Calculations on La₂SeCl₂ [R3̄m] with isotropic Eliashberg theory in PBEsol yield a superconducting transition temperature from isotropic Eliashberg theory of 0.0 K.
With DFT-r2SCAN, we obtain for the (0001) surface of osmium (Os) [P6₃/mmc] a workfunction of 5.34 eV. In experiments on it, the work function is 5.59 eV (single crystal, (0001) face).
Calculations on Fe6AlB2 [Immm] with DFT-r2SCAN yield an energy width of the hyperbolic regime of 0.00 eV, a chroma of 2, a L* value of 79, an a* value of 0.00, a CIE 1976 colour parameter b* of 2 and a smallest eigenvalue of the plasma frequency tensor of 2.82 eV.
Calculations on zhangpeishanite (barium fluorochloride) with DFT-HSE06 yield a calculated band gap of 6.84 eV.
With DFT-r2SCAN, we obtain for Ga2Hf5N3 [R-3m] a volume per atom of 14.6 A^3/atom.
With r2SCAN, from the optical spectrum, we obtain for DyCuGa₃ [I4̄m2] a plasma frequency of the Drude term of 4.57 eV.
Calculations on Tl2CuBr4 [P4/mmm] with DFT-r2SCAN yield a largest atomic magnetic moment of 0.47 Bohr magnetons, a magnetisation μ0M of 0.00 T and a lowest energy among non-FM spin configurations, referenced to FM of -21 meV per magnetic atom.
With r2SCAN+rVV10, we obtain for TiTa₂Se₄ [C2/m] (remark: the magnetic order is undecided) a largest atomic magnetic moment of 1.01 Bohr magnetons, a magnetisation μ0M of 0.11 T, a magnitude of the spin polarization at the Fermi level of 33 % and a lowest energy among non-FM spin configurations, referenced to FM of 5 meV per magnetic atom.
With r2SCAN+U, we obtain for HfVBr₆ [P3̄1m] a largest atomic magnetic moment of 2.51 Bohr magnetons, a magnetisation μ0M of 0.00 T and a lowest energy among non-FM spin configurations, referenced to FM of -16 meV per magnetic atom.
With AMSET without the carriers' screening of phonons (r2SCAN's bands fitted to HSE06's, with spin-orbit coupling), we obtain for K3SiTe3 [C2/m] an electron mobility at 300 K (AMSET) of 15 cm² V⁻¹ s⁻¹, an AMSET power factor at 300 K and optimal electron doping of 2.2 μW/(cm K²), a S (AMSET, ne = 10¹⁹ cm⁻³, T = 300 K) of -280 uV/K, a maximum n-type thermoelectric figure of merit at 300 K for an assumed κL of 0.06, an electron drift mobility along the second-best axis at T = 300 K from AMSET of 12 cm² V⁻¹ s⁻¹ and an intrinsic electron–polar-phonon scattering rate at 300 K of 195.3 per ps.
With DFT-r2SCAN, we obtain for calcium ferrite-type MgAl2O4 [Pnma] a r2SCAN phonon thermal conductivity in the a direction at 600 K from Boltzmann transport theory of 3.48 W/m-K, a lattice contribution to the thermal conductivity along b at 600 K (Boltzmann transport, r2SCAN meta-GGA) of 8.39 W/m-K, a lattice thermal conductivity along the c axis at 600 K (BTE, r2SCAN) of 3.88 W/m-K, a phonon MFP at 50% of cumulative κL at 600 K from the Boltzmann transport equation with r2SCAN of 2.9 nm, a r2SCAN-BTE orientationally averaged lattice thermal conductivity at 600 K in the isotopically pure limit of 5.27 W/m-K and a relative weight of four-phonon processes in the scattering of heat-conducting phonons at 600 K (r2SCAN Boltzmann transport) of 17.6 %.
Calculations on a Fe₂Co₄GaSi(0001) slab [R3̄m] with DFT-r2SCAN yield a specific surface energy of 2.65 J/m2.
With DFT-HSE06, we obtain for pyrochlore Tm₂Mn₂O₇ (remark: 4f levels left out) a calculated band gap of 2.81 eV.
Calculations on a LiNbO3-type zinc metastannate(112̄3) slab with DFT-PBEsol (remark: may be polar) yield a specific surface energy of 1.55 J/m2.
Calculations on a ZnTaO₃(101̄1) slab [P3̄1m] with DFT-r2SCAN yield a specific surface energy of 0.56 J/m2.
Calculations on ZrZn₂Ga [P4/mmm] with DFT-r2SCAN yield a r2SCAN square-wire resistivity ρ (w = 8 nm, T = 300 K, any SOC correction included) of 30.6 μΩ·cm, a r2SCAN Drude scattering time τ of electrons at 300 K, including any SOC correction of 14.7 fs, a Ziman resistivity ρe-ph at T = 77 K (r²SCAN plus SOC correction, if any) of 2.06 μΩ·cm, a Drude plasma frequency from r2SCAN, SOC-corrected where applicable of 5.04 eV, a (1/ρ)(dρ/dT) of the phonon-limited resistivity at 300 K in r2SCAN with any SOC correction of 0.361 % per K and a r2SCAN electrical resistivity anisotropy ratio (max/min, including any SOC correction) of 1.26.
Calculations on yttrium sulfide (Y₂S₃) [C2/m] with DFT-r2SCAN yield a r2SCAN-BTE phonon thermal conductivity at 300 K, maximised over all directions of 5.33 W/m-K.
Calculations on TiCu₅ [F4̄3m] with DFT-r2SCAN yield a density of 8.12 g/cm3, a formation energy with respect to competing phases of 58 meV per atom, a cohesive energy per atom of 4.04 eV atom⁻¹ and a total DOS at the Fermi energy of 0.84 per eV per atom.
Calculations on CeCuAl₄ [Cmcm] with DFT-r2SCAN yield a density of 4.74 g/cm3, a formation energy with respect to competing phases of 7 meV per atom, a cohesive energy per atom of 4.11 eV atom⁻¹ and a total DOS at the Fermi energy of 0.40 per eV per atom.
With r2SCAN+rVV10, we obtain for HfNi₅ [F4̄3m] a bulk modulus K of 212 GPa.
With r2SCAN+rVV10, we obtain for magnesium metaborate (MgB₂O₄) [Pbcn] a shear modulus G of 26 GPa and an E of 71 GPa.
Calculations on Ca₂LaAgF₈ [P4/mmm] (temperature: 300) with DFT-r2SCAN yield a r2SCAN-BTE phonon thermal conductivity at 300 K, maximised over all directions of 2.93 W/m-K, a r2SCAN-BTE orientationally averaged lattice thermal conductivity at 300 K in the isotopically pure limit of 2.89 W/m-K, a relative weight of four-phonon processes in the scattering of heat-conducting phonons at 300 K (r2SCAN Boltzmann transport) of 11.2 %, a phonon MFP at 50% of cumulative κL at 300 K from the Boltzmann transport equation with r2SCAN of 15.7 nm, a r2SCAN phonon thermal conductivity in the a direction at 300 K from Boltzmann transport theory of 2.93 W/m-K and a lattice contribution to the thermal conductivity along b at 300 K (Boltzmann transport, r2SCAN meta-GGA) of 2.93 W/m-K.
Calculations on Ba₂NiOsO₆ [P3̄m1] with Meep, on r2SCAN yield a dense-line contrast of the mask of 100 % and a mask's best-focus shift between two pitches of 15.3 nm.
With DFT-r2SCAN, we obtain for SrO2 [I4/mmm] a total magnetic moment per atom of 0.00 μ_B/atom.
Calculations on BaMgO₂ [P3₁21] with B3LYP yield a formation energy per atom of -2.87 eV atom⁻¹.
With DFT-r2SCAN, we obtain for a Sc₂Hf₃N₄(101̄2) slab [P3̄m1] a specific surface energy of 1.95 J/m2.
Calculations on the (010) surface of Al₅O₆(BO₃) [Cmc2₁] with DFT-r2SCAN yield a specific surface energy of 1.47 J/m2.
Calculations on Nd3ZnO [Cmcm] with DFT-r2SCAN yield a volume per atom of 23.5 A^3/atom.
Calculations on NbMoTe₄ [P6̄m2] (gap: HSE06, wavelength: 365, period: 100, width: 30, height: 250) with Meep, on r2SCAN yield a wire grid polarizer contrast ratio at 365 nm of 66.5 dB and a wire-grid transmittance T at λ = 365 nm of 45 %.
With DFT-r2SCAN, we obtain for La₂Te [I4/mmm] a volume per atom of 32.3 A^3/atom.
With r2SCAN+rVV10, we obtain for Tl₅Cd₂Te₅ [C2/m] a total magnetic moment per atom of 0.00 μ_B/atom.
With DFT-r2SCAN, we obtain for a ScHf₅Si₄(201) slab [P4/m] a specific surface energy of 1.98 J/m2.